GGA-PBEsol predicts that Mg3PCl3 (Pm-3m) has a bulk modulus of 57 GPa.

GGA-PBEsol gives In3P2Sb (P3m1) a bulk modulus of 56 GPa.

GGA-PBEsol gives CdAg2SiS2Se2 (Fmm2) a bulk modulus of 63 GPa.

PET-OMat-S (machine-learned potential) gives CuRhZrMg (F-43m) a bulk modulus of 118 GPa.

DFT-LDA predicts that SrBaSi (Pnma) has a bulk modulus of 32 GPa.

GGA-PBEsol predicts that Hg3Zn4Te7 (I-4m2) has a bulk modulus of 46 GPa.

GGA-PBEsol gives CaIrB (P-6m2) a bulk modulus of 124 GPa.

PET-MAD-S 1.6 (machine-learned potential) predicts that BaCsF3 (R3c) has a bulk modulus of 30 GPa.

rev-vdW-DF2 gives InHg2AgSe4 (I-42m) a bulk modulus of 46 GPa.

GGA-PBEsol predicts that Ru3AuAl4 (Pmmm) has a bulk modulus of 202 GPa.

r²SCAN predicts that Sr (Im-3m) has a bulk modulus of 11 GPa. As measured, Sr (fcc, Fm-3m) has a bulk modulus of 11.6 GPa.

MACE-MPA-0 (machine-learned potential) gives SnZnO3 (Amm2) a bulk modulus of 70 GPa.

GGA-PBEsol gives Hf2CB (I41/amd) a bulk modulus of 211 GPa.

GGA-PBEsol predicts that Cu2MgSiSe2Te2 (C2) has a bulk modulus of 60 GPa.

PET-OMat-S (machine-learned potential) gives Sn2CdBaSe4 (C2/m) a bulk modulus of 24 GPa.

GGA-PBEsol predicts that Cu2AuAgSr2Si4 (C222) has a bulk modulus of 93 GPa.